Q: What does PBEsol on HSE06 geometries give for F on O's site next to Ge on Zr's site in monoclinic ZrO2 [P21/c] (charge 0, spin 1/2, on the O site with 3 Zr at a mean 2.09 Å, about C1 symmetry, nucleus: O with 1 Ge at 1.83 Å and 2 Zr at 2.07 to 2.17 Å, 1.83 Å from the atom with the most spin) (remark: this charge is never the stable one)?
A: The a_iso(¹⁷O) is -39.8 MHz, the uniaxial hyperfine constant b of the oxygen-17 nucleus (A∥ = a + 2b) is -11.3 MHz, the CQ(¹⁷O) is -3.71 MHz and the net spin within the atom's Voronoi cell is 0.071 electrons.

Task: estimate the hybrid DFT (HSE06) result for a substitutional vanadium impurity at the aluminum site in sapphire (aluminium oxide) (charge +1, spin 1/2, about C1 symmetry, nucleus: O with 3 Al at 1.87 to 2.01 Å and 1 V at 1.88 Å, 1.88 Å from the atom with the most spin).
Answer: a_iso(¹⁷O) 2.31 MHz, uniaxial hyperfine constant b of the oxygen-17 nucleus (A∥ = a + 2b) -6.03 MHz, CQ(¹⁷O) -1.93 MHz, nuclear quadrupole coupling asymmetry η 0.79, net spin within the atom's Voronoi cell 0.020 electrons and Np↑ − Np↓ in the atom's PAW sphere 0.005 electrons

Q: What does PBEsol on HSE06 geometries give for a substitutional scandium impurity at the hafnium site in ordered Hf0.5Zr0.5O2 [Pc, monoclinic] (polar orthorhombic phase, Hf and Zr in alternate (001) planes, charge +1, spin 1, about C1 symmetry, nucleus: O with 1 Sc at 2.15 Å, 1 Hf at 2.25 Å and 1 Zr at 2.27 Å, with the most spin, mean of 2 alike) (remark: a lower, rearranged state exists)?
A: The a_iso(¹⁷O) is -11.1 MHz, the uniaxial hyperfine constant b of the oxygen-17 nucleus (A∥ = a + 2b) is -40.1 MHz, the CQ(¹⁷O) is -8.20 MHz and the net spin within the atom's Voronoi cell is 0.561 electrons.

Q: What does PBEsol on HSE06 geometries give for a defect pair of a substitutional lanthanum impurity at the hafnium site and a substitutional fluorine impurity at the oxygen site in hafnium orthosilicate [I41/amd, tetragonal] (charge -1, spin 1/2, about Cs symmetry, nucleus: O with 1 Si at 1.64 Å and 2 Hf at 2.12 to 2.17 Å, 2.88 Å from the atom with the most spin) (remark: this charge is never the stable one)?
A: The a_iso(¹⁷O) is -64.3 MHz, the uniaxial hyperfine constant b of the oxygen-17 nucleus (A∥ = a + 2b) is -7.18 MHz, the CQ(¹⁷O) is -2.45 MHz and the net spin within the atom's Voronoi cell is 0.066 electrons.

Task: estimate the DD-PBE0 on HSE06 geometries result for a defect pair of a substitutional titanium impurity at the hafnium site and a substitutional strontium impurity at the hafnium site in m-hafnium dioxide (charge -1, spin 1/2, about C1 symmetry, nucleus: O with 3 Hf at 2.05 to 2.12 Å, 2.68 Å from the atom with the most spin) (remark: this charge is never the stable one).
Answer: a_iso(¹⁷O) -5.45 MHz, uniaxial hyperfine constant b of the oxygen-17 nucleus (A∥ = a + 2b) -4.28 MHz and net spin within the atom's Voronoi cell 0.024 electrons

Q: What does r2SCAN on HSE06 geometries give for a defect pair of a substitutional silicon impurity at the gallium site and a substitutional iron impurity at the gallium site in monoclinic gallia (charge +1, spin 5/2, on the Ga site with 4 O at a mean 1.84 Å and the Ga site with 6 O at a mean 2.00 Å, about Cs symmetry, nucleus: O with 3 Ga at 1.87 to 2.09 Å and 1 Fe at 2.12 Å, 2.12 Å from the atom with the most spin, mean of 2 alike) (remark: in a test radical the isotropic part was over 25% off the all-electron value)?
A: The a_iso(¹⁷O) is -10.9 MHz and the uniaxial hyperfine constant b of the oxygen-17 nucleus (A∥ = a + 2b) is -2.65 MHz.

Q: What does r2SCAN on HSE06 geometries give for a substitutional vanadium impurity at the titanium site in anatase (titania) (charge +2, spin 1/2, about C1 symmetry, nucleus: O with 3 Ti at 1.91 to 2.00 Å, 2.72 Å from the atom with the most spin, mean of 2 alike) (remark: a lower, rearranged state exists; in a test radical the isotropic part was over 25% off the all-electron value)?
A: The a_iso(¹⁷O) is -10.8 MHz and the uniaxial hyperfine constant b of the oxygen-17 nucleus (A∥ = a + 2b) is -7.80 MHz.

Q: What does PBEsol on HSE06 geometries give for Ge on Y's site next to Zr on Y's site in cubic Y2O3 [Ia-3] (charge +1, spin 1/2, on the Y site with 6 O at a mean 2.28 Å and the Y site with 6 O at a mean 2.28 Å, about C1 symmetry, nucleus: O with 1 Ge at 1.90 Å and 3 Y at 2.37 to 2.52 Å, 1.9 Å from the atom with the most spin) (remark: this charge is never the stable one)?
A: The a_iso(¹⁷O) is -78.9 MHz, the uniaxial hyperfine constant b of the oxygen-17 nucleus (A∥ = a + 2b) is -18.4 MHz, the CQ(¹⁷O) is -4.48 MHz and the net spin within the atom's Voronoi cell is 0.123 electrons.